BaPdS₂O₆ (C2/c) by AM05 -> ΔEf -1.57 eV/atom
MgTiCuZn (F-43m) by SevenNet-l3i5 (machine-learned potential) -> ΔEf -0.11 eV/atom
ordered Ga₀.₅Al₁.₅AsBi (P3m1) by r2SCAN -> ΔEf -0.20 eV/atom
MgTaRuIr (F-43m) by TPSS -> ΔEf -0.52 eV/atom
ordered In₀.₅Al₀.₅BSb₂ (R3m) by GAM -> ΔEf 0.61 eV/atom
AgAu₂PS₄ (I-42m) by PBEsol -> ΔEf -0.05 eV/atom
TaNbSi2P2 (P4mm) by vdW-DF-cx (remark: doubtful: it includes the strain energy of another functional's geometry) -> ΔEf -0.72 eV/atom
ordered Mg₀.₂₅Cd₀.₂₅Zn₀.₅O (Amm2) by PBEsol -> ΔEf -1.60 eV/atom
SrGe₂Se₃ (P-3m1) by LDA -> ΔEf -0.80 eV/atom
PbHg₃SeTe₃ (R3m) by r2SCAN -> ΔEf -0.20 eV/atom
ordered AlP₀.₂As₀.₈ (I-4m2) by PET-OMAD-S+D3(BJ) (machine-learned potential) -> ΔEf -0.39 eV/atom
Cu4PtAl5 (P4/mmm) by PBEsol -> ΔEf -0.34 eV/atom
Ca₂O₂Br₂Cl (Cm) by PBEsol -> ΔEf -1.83 eV/atom
Hf₂TiMnAl₃ (P6mm) by SCAN (remark: doubtful: it includes the strain energy of another functional's geometry) -> ΔEf -0.35 eV/atom
Ba2MgCaSe4 (P2/m) by r2SCAN+D3(BJ) (remark: doubtful: it includes the strain energy of another functional's geometry) -> ΔEf -2.06 eV/atom
SrZn₂CdGa (I4mm) by PET-MAD-S 1.6 (machine-learned potential) -> ΔEf -0.33 eV/atom
SrAuGe3 (I4mm) by r2SCAN -> ΔEf -0.42 eV/atom
BaRh₂Sb (R-3m) by r2SCAN+rVV10 -> ΔEf -0.61 eV/atom
AgNb3O8 (C2/c) by MACE-MPA-0+D3(BJ) (machine-learned potential) -> ΔEf -2.40 eV/atom
V₂Zn₂C (R-3m) by HSE06 -> ΔEf -0.33 eV/atom
NbPd₄ (I4/m) by r2SCAN -> ΔEf -0.37 eV/atom
Ra2ZnF6 (P-3m1) by PBEsol -> ΔEf -3.30 eV/atom
TaIrAuNi (I-4m2) by BEEF-vdW -> ΔEf -0.25 eV/atom
SrCuIrGe2 (I-4m2) by PET-OMat-S (machine-learned potential) -> ΔEf -0.44 eV/atom
Ba2La2O2S3 (C2/m) by LDA -> ΔEf -2.76 eV/atom
Mg₂AgGaSe₄ (I-42m) by LDA (remark: doubtful: it includes the strain energy of another functional's geometry) -> ΔEf -0.79 eV/atom
Al₄SbBi₃ (P-43m) by PET-OMAD-S (machine-learned potential) -> ΔEf 0.06 eV/atom
Ba₂Zn₂SiIn (P-6m2) by HSE06 -> ΔEf -0.35 eV/atom
IrSiSe (P2₁/c) by AM05 -> ΔEf -0.60 eV/atom
AgBiSe (Pnma) by SOGGA -> ΔEf 0.01 eV/atom
NbSi₅C₆ (P3m1) by r2SCAN -> ΔEf -0.20 eV/atom
BaCd3Te4 (P4/mmm) by vdW-DF-cx (remark: doubtful: it includes the strain energy of another functional's geometry) -> ΔEf -0.53 eV/atom